Computed values

We ran PET-OMAD-S (machine-learned potential) on La3GeTe2 in P-3m1 and found that its single-crystal elastic constant C44 is 44.72 GPa, its Poisson's ratio (Hill) is 0.315, its longitudinal wave velocity of the polycrystalline aggregate is 3.614 km/s, its vt (polycrystal) is 1.877 km/s and its Debye temperature from elastic wave velocities is 196.9 K.
When MnFeO3 in R3 is calculated with r2SCAN meta-GGA, the single-crystal elastic constant C44 is 72.66 GPa, the maximum spin magnetic moment on a single atom is 3.923 Bohr magnetons, the Poisson's ratio (Hill) is 0.328, the longitudinal wave velocity of the polycrystalline aggregate is 7.521 km/s, the vt (polycrystal) is 3.806 km/s and the Debye temperature from elastic wave velocities is 588.9 K.